- Pb4MgS5 (lead magnesium sulfide) [I4, no. 79]: r2SCAN heat of formation -0.84 eV atom⁻¹
- KZn4As3 (potassium zinc arsenide) [P4/mmm, no. 123]: PET-OMat-S (machine-learned potential) heat of formation -0.29 eV atom⁻¹
- Ni2CoAl5 [Imm2]: SevenNet-l3i5 (machine-learned potential) heat of formation -0.40 eV atom⁻¹
- LiRhSe2 (lithium rhodium selenide) [R-3m, no. 166]: MACE-MPA-0 (machine-learned potential) heat of formation -0.67 eV atom⁻¹
- Si3Se4 [C2/m, no. 12]: TM (remark: doubtful: it includes the strain energy of another functional's geometry) heat of formation -0.11 eV atom⁻¹
- Hf-Ta-W compound HfTa2W8 [C2/m, no. 12]: HSE06 heat of formation -0.01 eV atom⁻¹
- Bi3Sb2Te2 [C2/m, no. 12]: PET-OMAD-S (machine-learned potential) heat of formation -0.03 eV atom⁻¹
- Rh2AuGe (rhodium gold germanide) [Fm-3m, no. 225]: r2SCAN heat of formation -0.11 eV atom⁻¹
- Ge6SSe4Te [P3m1]: HSE06 (remark: doubtful: it includes the strain energy of another functional's geometry) heat of formation -0.14 eV atom⁻¹
- Mn-Zn-Ga compound Mn2ZnGa [P4/mmm, no. 123]: PBEsol heat of formation -0.06 eV atom⁻¹
- Pt-Ag compound Pt4Ag3 [R3, no. 146]: r2SCAN heat of formation 0.00 eV atom⁻¹
- Mo3Ru2 [R-3m]: MS-B86bl (remark: doubtful: it includes the strain energy of another functional's geometry) heat of formation 0.25 eV atom⁻¹
- InSnSb (indium tin antimonide) [R3m, no. 160]: PET-OMAD-S (machine-learned potential) heat of formation 0.01 eV atom⁻¹
- MgZn4Se2Te3 [R3m, no. 160]: PBEsol+D3 (remark: doubtful: it includes the strain energy of another functional's geometry) heat of formation -0.41 eV atom⁻¹
- Mg4Zn4S7Se [P3m1, no. 156]: PBEsol heat of formation -1.06 eV atom⁻¹
- Ba-La-Zn compound Ba3LaZn4 [P4/mmm, no. 123]: r2SCAN heat of formation -0.20 eV atom⁻¹
- Cd6Zn2Se5Te3 [P3m1]: PET-OMAD-S (machine-learned potential) heat of formation -0.49 eV atom⁻¹
- SnIn2Se4 (tin indium selenide) [R-3m, no. 166]: OFR2 (remark: doubtful: it includes the strain energy of another functional's geometry) heat of formation -0.54 eV atom⁻¹
- Rh4Pt3 [Imm2]: PBEsol heat of formation -0.01 eV atom⁻¹
- MoWO6 [P4mm]: PBEsol heat of formation -2.10 eV atom⁻¹
- TaNbV2O6 (tantalum niobium vanadium oxide) [R3, no. 146], ferromagnetic configuration: PBEsol heat of formation -2.37 eV atom⁻¹
- WTi2SiC4 [P3m1]: SCAN (remark: doubtful: it includes the strain energy of another functional's geometry) heat of formation -0.02 eV atom⁻¹
- Hf-Pd-Ni-Al compound HfPdNiAl [P-3m1, no. 164]: LDA heat of formation -0.76 eV atom⁻¹
- magnesium gallium sulfide [R3m, no. 160]: r2SCAN heat of formation -0.97 eV atom⁻¹